Formula & System & Theory & Remark & (+1/0) charge transition level above the VBM of amorphous SiO$_2$ [eV] & Conduction band minimum of amorphous SiO$_2$ minus the (+1/0) charge transition level [eV] \\
\hline
interstitial C near the interface of SiO2 on 4H-SiC(1-100) & 5.7 Å into the amorphous SiO2 from interface 1, bonded to 1 O + 1 Si at charge +2, bonded to 1 O + 2 Si at charge -2 & hybrid DFT (HSE06) & one site in one model; a metastable level; includes a wider rearrangement of the stack; this method missed its lab check & 2.69 & 4.78 \\